1. HgCa$_2$Si (Fm$\bar{3}$m, No. 225): MACE-MPA-0 (machine-learned potential) bulk modulus 40 GPa
2. ordered Zn$_{0.5}$Hg$_{0.5}$Se (Cm, No. 8): PET-MAD-S 1.6 (machine-learned potential) bulk modulus 53 GPa
3. CrBr$_2$Cl (P1, No. 1): rVV10 bulk modulus 23 GPa
4. GaMnV (I4mm, No. 107): HSE06 bulk modulus 200 GPa
5. W2TiC3 (I4/mmm): PBEsol bulk modulus 343 GPa
6. TaSnSe2 (P-6m2): PBEsol bulk modulus 71 GPa
7. CdAu (R$\bar{3}$m, No. 166): r2SCAN bulk modulus 100 GPa
8. Ga$_2$InNi$_3$Fe$_3$Nb$_3$ (Imm2, No. 44): MACE-MPA-0 (machine-learned potential) bulk modulus 181 GPa
9. AuPdSb$_2$ (P$\bar{3}$m1, No. 164): SevenNet-l3i5 (machine-learned potential) bulk modulus 90 GPa
10. Zr$_3$S$_5$Te (P31m, No. 157): rVV10 bulk modulus 33 GPa
11. HfCu$_2$As$_2$ (P$\bar{3}$m1, No. 164): PBEsol bulk modulus 127 GPa
12. W$_5$Ta (Cmmm, No. 65): SevenNet-l3i5 (machine-learned potential) bulk modulus 301 GPa
13. ordered Sn$_{0.2}$Si$_{0.3}$Ge$_{0.5}$ (R3m, No. 160): LDA bulk modulus 70 GPa
14. Cu$_4$TaMg (F$\bar{4}$3m, No. 216): SevenNet-l3i5 (machine-learned potential) bulk modulus 133 GPa
15. IrCuZnSn (I-4m2): HSE06 bulk modulus 162 GPa
16. GaZn$_2$AgBa (Imm2, No. 44): PBEsol bulk modulus 55 GPa